Calculated properties

With r2SCAN+rVV10, we obtain for tetragonal FePd (001) deposited on cubic TaN (100) a work of separation (WoS) of 3.05 J m-2, a shortest interatomic distance across the interface of 1.98 Å and a contact potential difference of 1.16 eV.
Calculations on cubic Rb₂O (110) with an orthorhombic PrScO₃ (001) overlayer with r2SCAN+rVV10 with HSE06 band edges (remark: 4f levels left out) yield a VBM of the film relative to the substrate of -1.18 eV and a CBM of the film relative to the substrate of 2.14 eV.
Calculations on Cmce KO(010) on P21/c ZrO2(11-1) with r2SCAN+rVV10 yield a work of separation (WoS) of 0.727 J m-2, a shortest interatomic distance across the interface of 2.02 Å and a dipole potential step across the interface of -2.42 eV.
Calculations on orthorhombic LaYO₃ (100) with a tetragonal BaMoO₄ (001) overlayer with r2SCAN+rVV10 with HSE06 band edges yield a VBM of the film relative to the substrate of -1.41 eV and a CBM of the film relative to the substrate of -2.24 eV.
With r2SCAN+rVV10 with HSE06 band edges, we obtain for hexagonal MoS₂ (0001) with an orthorhombic GdScO₃ (110) overlayer (remark: 4f levels left out) a VBM of the film relative to the substrate of -0.476 eV and a CBM of the film relative to the substrate of 4.36 eV.
With r2SCAN, we obtain for SrMgO₂ (P3₁21) a K0 of 95 GPa.
With r2SCAN+rVV10 with HSE06 band edges, we obtain for P213 ZrOS(110) on F-43m AlAs(110) a VBM of the film relative to the substrate of -2.04 eV and a CBM of the film relative to the substrate of -0.539 eV.
With r2SCAN+rVV10 with HSE06 band edges, we obtain for Cmc21 SrBi2Ta2O9(100) on I-42d ZnGeAs2(100) a VBM of the film relative to the substrate of -3.40 eV and a CBM of the film relative to the substrate of -0.690 eV.
Calculations on a tetragonal TaAs (101)/orthorhombic SiSe₂ (010) Schottky contact, fit 2 with r2SCAN+rVV10 with HSE06 band edges (remark: this method failed a lab check: a barrier's change between two metals on one substrate) yield an Ec − EF at the interface of 0.697 eV and an EF − Ev at the interface of 1.96 eV.
Calculations on Si (100) with a HfSi₂ overlayer, with interfacial Ga with r2SCAN yield an interface energy per unit area of 1.05 J m-2.
With r2SCAN, we obtain for Si (100) with a Pt₂Si overlayer an interface energy per unit area of 0.637 J m-2.
Calculations on Fm-3m Ag(110) on Pnma YScO3(001) with r2SCAN+rVV10 (remark: this method failed a lab check: work of separation) yield a work of separation (WoS) of 1.02 J m-2.